## polar orthorhombic (Pca21) ZrO2 with Ge on 6.25% of the cation sites, (111) film at -2% biaxial strain, one quasi-random Zr30Ge2O64 cell
r2SCAN+rVV10 results
mean Bader charge of Ge: 2.53 e
mean Bader charge of Zr: 2.69 e
mean Bader charge of O: -1.34 e